compound	system	functional	remark	Al 2p XPS chemical shift relative to the defect-free host [eV]	Al 2p BE shift due to initial-state effects, relative to the perfect lattice [eV]	final-state term of the Al 2p CLS (referenced to the defect-free bulk) [eV]
alpha-aluminum(III) oxide	silicon on the aluminum site next to interstitial oxygen, charge -3, atom: Al with 6 O at 1.92 to 2.26 Å and 1 Si at 2.40 Å, 2.4 Å from the defect	r²SCAN ΔSCF	such values missed their lab check, which had only other elements	-1.35	-0.97	-0.38